Simulation summary

rhombohedral CrTa2HfC3 in R3m, No. 160 was studied in r2SCAN, where its density of states within about 0.2 eV of the Fermi energy equals 0.311 states/eV per atom, its spin polarisation of the electronic states near the Fermi level equals -65.97 % and its highest spin magnetic moment among all atomic sites equals 2.091 μB.
tetragonal FeRuBi2O6 in P4/mmm, No. 123 was studied in MS2 (remark: doubtful: the run may have ended in a false, metastable or unconverged electronic or spin state), where its density of states within about 0.2 eV of the Fermi energy equals 0.543 states/eV per atom, its spin polarisation of the electronic states near the Fermi level equals -88.48 % and its highest spin magnetic moment among all atomic sites equals 1.106 μB.
Within PBEsol, monoclinic Co2Ca2N3 in C2/m, No. 12 (15 GPa) is found to have a density of states within about 0.2 eV of the Fermi energy of 0.753 states/eV per atom and a highest spin magnetic moment among all atomic sites of 0.000 μB.
trigonal Zn6IrSrBa in P3m1, No. 156 was studied in HISS, where its density of states within about 0.2 eV of the Fermi energy equals 0.414 states/eV per atom.
Within mBEEF, cubic ZnNiAs in F-43m, No. 216 is found to have a density of states within about 0.2 eV of the Fermi energy of 0.390 states/eV per atom and a Fermi-surface average of v_F of 7.365 10⁵ m/s.
Within MS-B86bl, tetragonal Al2Co in I4/mmm, No. 139 is found to have a density of states within about 0.2 eV of the Fermi energy of 0.533 states/eV per atom and a Fermi-surface average of v_F of 2.954 10⁵ m/s.
monoclinic Al2Ti2C3 in C2/m, No. 12 was studied in MS-PBEl, where its density of states within about 0.2 eV of the Fermi energy equals 0.342 states/eV per atom.
monoclinic PtNiCo2Hf4 in Pm, No. 6 was studied in HSE06, where its density of states within about 0.2 eV of the Fermi energy equals 0.460 states/eV per atom.
tetragonal LaPbN in P4/nmm, No. 129 was studied in PBEsol, where its density of states within about 0.2 eV of the Fermi energy equals 0.724 states/eV per atom.
trigonal Ga2Ni2LaMg in P-3m1, No. 164 was studied in HSE06, where its density of states within about 0.2 eV of the Fermi energy equals 0.410 states/eV per atom.
Within PBEsol, Ca2Cu3PdGe2P2 in C2 (+2.4% biaxial strain in the (001) plane) is found to have a density of states within about 0.2 eV of the Fermi energy of 0.258 states/eV per atom, a strain energy per atom of 8.740 meV per atom and an average in-plane stress (tensile positive) of 3.632 GPa.
rhombohedral AlNi2PtSc4 in R-3m, No. 166 (biaxially strained by -1.5% in the (0001) plane) was studied in r2SCAN+SOC, where its density of states within about 0.2 eV of the Fermi energy equals 0.619 states/eV per atom.
cubic PbLu3C in Pm-3m, No. 221 was studied in LDA, where its density of states within about 0.2 eV of the Fermi energy equals 0.399 states/eV per atom.
tetragonal Rh2CoFe5 in I4/mmm, No. 139 was studied in HSE06, where its density of states within about 0.2 eV of the Fermi energy equals 0.193 states/eV per atom, its spin polarisation of the electronic states near the Fermi level equals -11.51 % and its highest spin magnetic moment among all atomic sites equals 3.403 μB.
Within mBEEF, TiNbN2 in P4/mmm (-0.8% biaxial strain in the (001) plane) is found to have a density of states within about 0.2 eV of the Fermi energy of 0.451 states/eV per atom, a Fermi-surface average of v_F of 8.016 10⁵ m/s and an average in-plane stress (tensile positive) of -5.506 GPa.
tetragonal Ni5Mn4 in I4/mmm, No. 139 (biaxially strained by +3% in the (001) plane) was studied in HISS (remark: not the ground state), where its density of states within about 0.2 eV of the Fermi energy equals 0.361 states/eV per atom, its spin polarisation of the electronic states near the Fermi level equals -44.08 % and its highest spin magnetic moment among all atomic sites equals 4.010 μB.
tetragonal Ga5FeLa in P4/mmm, No. 123 (keeping the UFeGa5 lattice) was studied in HSE06, where its density of states within about 0.2 eV of the Fermi energy equals 0.324 states/eV per atom.
rhombohedral Zn2SnPb2Te5 in R3m, No. 160 was studied in PBEsol, where its density of states within about 0.2 eV of the Fermi energy equals 0.162 states/eV per atom.
trigonal Ga2Fe2Te5 in P-3m1, No. 164 was studied in BEEF-vdW (remark: not the ground state; doubtful: the cell isn't fully relaxed), where its density of states within about 0.2 eV of the Fermi energy equals 1.087 states/eV per atom, its spin polarisation of the electronic states near the Fermi level equals -59.88 % and its highest spin magnetic moment among all atomic sites equals 2.677 μB.
monoclinic Ni2VSi in P21/m, No. 11 (5 GPa) was studied in PBEsol, where its density of states within about 0.2 eV of the Fermi energy equals 0.686 states/eV per atom.
Within PBEsol+SOC, tetragonal SbAsSe in P4/nmm, No. 129 is found to have a density of states within about 0.2 eV of the Fermi energy of 0.353 states/eV per atom.
orthorhombic CoTaSc2 in Imm2, No. 44 (biaxially strained by +1% in the (010) plane) was studied in r2SCAN-L, where its density of states within about 0.2 eV of the Fermi energy equals 0.825 states/eV per atom and its Fermi-surface average of v_F equals 2.733 10⁵ m/s.
fluorite-type platinum dialuminide in Fm-3m, No. 225 was studied in LAK, where its density of states within about 0.2 eV of the Fermi energy equals 0.377 states/eV per atom and its Fermi-surface average of v_F equals 10.43 10⁵ m/s.
Within HSE06, monoclinic Cr3MoNbC2 in Cm, No. 8 (uniaxially strained by -2% along [001]) (remark: doubtful: the average over energy may be far from the value at the Fermi level itself, and can even change the other way) is found to have a density of states within about 0.2 eV of the Fermi energy of 0.396 states/eV per atom.
Within r2SCAN, orthorhombic ordered YP0.2As0.8 in Immm, No. 71 (biaxially strained by +1.6% in the (001) plane) is found to have a density of states within about 0.2 eV of the Fermi energy of 0.072 states/eV per atom, a strain energy per atom of 6.568 meV per atom and an average in-plane stress (tensile positive) of 2.682 GPa.
Within optB88-vdW, A15 AuV3 (biaxially strained by +1.5% in the (111) plane) is found to have a density of states within about 0.2 eV of the Fermi energy of 1.776 states/eV per atom.
Within rMS-RPBEl, cubic FeHfBa2O6 in Fm-3m, No. 225 is found to have a density of states within about 0.2 eV of the Fermi energy of 0.439 states/eV per atom, a spin polarisation of the electronic states near the Fermi level of -100 % and a highest spin magnetic moment among all atomic sites of 1.641 μB.
Zr3Pd2NiAl3 in P-62m (+1% uniaxial strain along [11-20]) was studied in r2SCAN, where its density of states within about 0.2 eV of the Fermi energy equals 0.392 states/eV per atom, its strain energy per atom equals 0.694 meV per atom and its uniaxial stress (tension positive) equals 1.469 GPa.
Within LAK, orthorhombic ordered Si2.5Ge0.5C2 in Imm2, No. 44 (uniaxially strained by +2% along [100]) is found to have a density of states within about 0.2 eV of the Fermi energy of 0.072 states/eV per atom.
Within vdW-DF2, TiTe3 in P4/mmm is found to have a density of states within about 0.2 eV of the Fermi energy of 0.739 states/eV per atom, a Fermi-surface average of v_F of 5.411 10⁵ m/s, a spin polarisation of the electronic states near the Fermi level of 60.03 % and a highest spin magnetic moment among all atomic sites of 1.965 μB.
cubic perovskite NbBaO3 in Pm-3m, No. 221 (6 GPa) was studied in PBEsol, where its density of states within about 0.2 eV of the Fermi energy equals 0.235 states/eV per atom.
tetragonal NiPtIr2 in I-4m2, No. 119 was studied in optB88-vdW (remark: doubtful: the average over energy may be far from the value at the Fermi level itself, and can even change the other way), where its density of states within about 0.2 eV of the Fermi energy equals 1.188 states/eV per atom.